Calculated properties

F-substituted α-Al2O3(0001) (initially bare, 7.3 O replaced per nm², 2 F per replaced O), surface area of 1.37 nm² per cell / r²SCAN+rVV10 (remark: a rebuilt layer, which a real surface needn't reach) / average Bader charge before modification on lifted surface Al bonded to 3 added F 2.55 e / mean Bader charge of lifted surface Al bonded to 3 F from the added atoms, after modification 2.61 e
4H-SiC(0001), with one H on each top Si atom, after adsorbing 4.1 HF per nm², surface area of 0.98 nm² per cell / r²SCAN+rVV10 (remark: a rebuilt layer, which a real surface needn't reach; on the hexagonally stacked one of this polytype's two terraces) / average Bader charge before modification on lifted surface Si bonded to 3 added F 2.87 e / mean Bader charge of lifted surface Si bonded to 3 F from the added atoms, after modification 3.27 e / average length of the intact Si–C back bonds before surface modification (lifted surface Si bonded to 3 added F) 1.879 Å / average post-modification Si–C bond distance over the unbroken backbonds of lifted surface Si coordinated to 3 added F 1.832 Å
rearranged configuration of clean monoclinic HfO2(001) after HBr adsorption at 0.9 molecules/nm², surface area of 1.05 nm² per cell / r²SCAN+rVV10 / average Bader charge, before surface modification, on surface O atoms that receive 1 added H -1.29 e / ⟨q_Bader⟩ after modification, surface O coordinated by 1 added H -1.30 e / mean interatomic distance, prior to modification, along the O–Hf back bonds that stay intact, for surface O binding 1 added H 1.980 Å / mean bond distance from surface O carrying 1 added H to its back-bonded Hf neighbors, intact bonds, after modification 2.169 Å
initially bare CoSi2(111), ending in a Si-Co-Si trilayer, after adsorbing 16.4 F per nm², 1.10 nm² cell / r²SCAN+rVV10 (remark: a rebuilt layer, which a real surface needn't reach; r2SCAN+rVV10's magnetism here may be an artefact) / average Bader charge, before surface modification, on surface Si atoms that receive 3 added F 0.44 e / ⟨q_Bader⟩ after modification, surface Si coordinated by 3 added F 2.38 e / mean interatomic distance, prior to modification, along the Si–Co back bonds that stay intact, for surface Si binding 3 added F 2.271 Å / mean bond distance from surface Si carrying 3 added F to its back-bonded Co neighbors, intact bonds, after modification 2.187 Å
restructured, hydroxylated h-La2O3(0001) surface bearing OH, after uptake of 3.3 HCl molecules per nm², surface area of 1.20 nm² per cell / r²SCAN+rVV10 (remark: a rebuilt layer, which a real surface needn't reach) / average Bader charge, before surface modification, on surface O atoms that receive 1 added H -1.37 e / ⟨q_Bader⟩ after modification, surface O coordinated by 1 added H -1.35 e / mean interatomic distance, prior to modification, along the O–La back bonds that stay intact, for surface O binding 1 added H 2.500 Å / mean bond distance from surface O carrying 1 added H to its back-bonded La neighbors, intact bonds, after modification 2.620 Å
initially clean amorphous InGaZnO4 after adsorption of 7.7 HCl/nm², surface area of 1.16 nm² per cell / r²SCAN+rVV10 (remark: a rebuilt layer, which a real surface needn't reach; one patch of a glass that a learned potential made) / average Bader charge, before surface modification, on surface Zn atoms that receive 1 added Cl 1.30 e / ⟨q_Bader⟩ after modification, surface Zn coordinated by 1 added Cl 1.33 e / mean interatomic distance, prior to modification, along the Zn–O back bonds that stay intact, for surface Zn binding 1 added Cl 1.912 Å / mean bond distance from surface Zn carrying 1 added Cl to its back-bonded O neighbors, intact bonds, after modification 1.955 Å
hydroxylated bixbyite Y2O3(111) slab with 3.1 OH_br per nm² plus 4.1 adsorbed HF per nm², surface area of 1.94 nm² per cell / r²SCAN+rVV10 / average Bader charge, before surface modification, on surface O atoms that receive 1 added H -1.47 e / ⟨q_Bader⟩ after modification, surface O coordinated by 1 added H -1.36 e / mean interatomic distance, prior to modification, along the O–Y back bonds that stay intact, for surface O binding 1 added H 2.225 Å / mean bond distance from surface O carrying 1 added H to its back-bonded Y neighbors, intact bonds, after modification 2.470 Å
fluorinated (0001) surface of wurtzite ZnO (initial bridging F coverage 5.6 nm⁻²) at an adsorbed HF coverage of 1.8 nm⁻², surface area of 1.08 nm² per cell / r²SCAN+rVV10 (remark: a rebuilt layer, which a real surface needn't reach; the polar slab has an unscreened field) / average Bader charge before modification on lifted surface O bonded to 1 added H -1.26 e / mean Bader charge of lifted surface O bonded to 1 H from the added atoms, after modification -1.23 e / average length of the intact O–Zn back bonds before surface modification (lifted surface O bonded to 1 added H) 1.993 Å / average post-modification O–Zn bond distance over the unbroken backbonds of lifted surface O coordinated to 1 added H 2.057 Å
initially bare Al(111), after adsorbing 10.9 Br per nm², 0.83 nm² cell / r²SCAN+rVV10 (remark: a rebuilt layer, which a real surface needn't reach) / average Bader charge, before surface modification, on surface Al atoms that receive 1 added Br 0.01 e / ⟨q_Bader⟩ after modification, surface Al coordinated by 1 added Br 0.36 e / avg. Al-Al back bond length, surface before modification, intact bonds, surface Al with 1 added Br 2.835 Å / dbb(Al–Al), mean over intact back bonds, after modification, surface Al bonded to 1 added Br 2.836 Å
initially bare m-ZrO2(-111) after adsorption of 3.0 HBr/nm², surface area of 1.33 nm² per cell / r²SCAN+rVV10 (remark: a rebuilt layer, which a real surface needn't reach) / average Bader charge, before surface modification, on surface Zr atoms that receive 1 added Br 2.65 e / ⟨q_Bader⟩ after modification, surface Zr coordinated by 1 added Br 2.63 e / mean interatomic distance, prior to modification, along the Zr–O back bonds that stay intact, for surface Zr binding 1 added Br 2.150 Å / mean bond distance from surface Zr carrying 1 added Br to its back-bonded O neighbors, intact bonds, after modification 2.150 Å
Si(110):H with one H on every top-layer Si atom, after uptake of 2.4 HF per nm², surface area of 1.25 nm² per cell / r²SCAN+rVV10 (remark: a rebuilt layer, which a real surface needn't reach) / average Bader charge, before surface modification, on surface Si atoms that receive 1 added H 0.45 e / ⟨q_Bader⟩ after modification, surface Si coordinated by 1 added H 1.14 e / avg. Si-Si back bond length, surface before modification, intact bonds, surface Si with 1 added H 2.349 Å / dbb(Si–Si), mean over intact back bonds, after modification, surface Si bonded to 1 added H 2.349 Å
initially clean AlN(10-10) after adsorption of 13.0 Cl atoms per nm², surface area of 0.93 nm² per cell / r²SCAN+rVV10 (remark: a rebuilt layer, which a real surface needn't reach) / average Bader charge, before surface modification, on surface N atoms that receive 1 added Cl -2.42 e / ⟨q_Bader⟩ after modification, surface N coordinated by 1 added Cl -1.68 e / mean interatomic distance, prior to modification, along the N–Al back bonds that stay intact, for surface N binding 1 added Cl 1.804 Å / mean bond distance from surface N carrying 1 added Cl to its back-bonded Al neighbors, intact bonds, after modification 1.917 Å
(101) face of low cristobalite (SiO2), starting from 4.9 F nm⁻², following replacement of 3.7 O nm⁻² at a ratio of 2 F per O, surface area of 1.63 nm² per cell / r²SCAN+rVV10 / average Bader charge, before surface modification, on surface Si atoms that receive 1 added F 3.37 e / ⟨q_Bader⟩ after modification, surface Si coordinated by 1 added F 3.38 e / mean interatomic distance, prior to modification, along the Si–O back bonds that stay intact, for surface Si binding 1 added F 1.613 Å / mean bond distance from surface Si carrying 1 added F to its back-bonded O neighbors, intact bonds, after modification 1.605 Å
NiSi(010) (Pnma, b < a and b < c) with 7.1 Br atoms per nm² adsorbed on the clean surface, surface area of 1.13 nm² per cell / r²SCAN+rVV10 (remark: a rebuilt layer, which a real surface needn't reach; the starting surface has a lower form) / average Bader charge, before surface modification, on surface Si atoms that receive 1 added Br 0.29 e / ⟨q_Bader⟩ after modification, surface Si coordinated by 1 added Br 0.86 e / pre-modification mean length of intact back-bonds to Ni and Si at surface Si sites that receive 1 added Br 2.365 Å / mean bond length of the unbroken Si–Ni and Si–Si backbonds after surface modification (surface Si bound to 1 of the added Br atoms) 2.306 Å
germanium (100) surface, initially bare with p(2×2) buckled dimers, after adsorption of 6.3 × 10¹⁴ HCl molecules/cm², surface area of 1.28 nm² per cell / r²SCAN+rVV10 (remark: a rebuilt layer, which a real surface needn't reach) / mean Bader charge before the modification (lifted surface Ge bonded to 2 Cl and 1 H of the added atoms) 0.10 e / mean Bader charge after the modification (lifted surface Ge bonded to 2 Cl and 1 H of the added atoms) 1.30 e / mean length of the intact back bonds to Ge before the modification (lifted surface Ge bonded to 2 Cl and 1 H of the added atoms) 2.532 Å / mean length of the intact back bonds to Ge after the modification (lifted surface Ge bonded to 2 Cl and 1 H of the added atoms) 2.464 Å
H-terminated Si0.5Ge0.5(100)-(2×1) (one H per dimer atom) after adsorption of 13.1 O atoms/nm², surface area of 1.23 nm² per cell / r²SCAN+rVV10 (remark: a rebuilt layer, which a real surface needn't reach; one random arrangement of the alloy) / average Bader charge, before surface modification, on surface Si atoms that receive 1 added O 0.35 e / pre-modification mean length of intact back-bonds to Ge and Si at surface Si sites that receive 1 added O 2.384 Å / mean bond length of the unbroken Si–Ge and Si–Si backbonds after surface modification (surface Si bound to 1 of the added O atoms) 2.363 Å